Computed values

r2SCAN predicts that OsY₂C₂ [Pnma] has a mean atomic volume of 16.2 Å³/atom.
r2SCAN gives CoNa₂S₂ [P4̄m2] a mean atomic volume of 18.9 Å³/atom.